(101) surface of α-cristobalite SiO2 with 4.9 Q³ silanols per nm², reaction O-SiF3* + H2O → O-SiF2(OH)* + HF (co-reactant's ligand exchange; following O-H* + SiF4 → O-SiF3* + HF; the grafted Si is bonded to one O of the surface), 1.63 nm² cell
functional: HSE06-D3(BJ)//r2SCAN+rVV10
remark: r2SCAN+rVV10 missed its lab check on barriers; a higher saddle may lie on the way
activation energy from the adsorbed state: 0.88 eV
relative energy of the TS (separated reactants = 0): 0.15 eV
E(TS) − E(adsorbed products): 0.70 eV
effective activation barrier E_eff (maximum height of any state above any preceding state, desorption included): 0.88 eV